Calculations on a (001)-oriented surface of Sr$_5$Cu$_{12}$HgSi$_6$Se$_{24}$ in C2 with DFT (r2SCAN) yield an E$_{vac}$ − E$_F$ of 4.31 eV.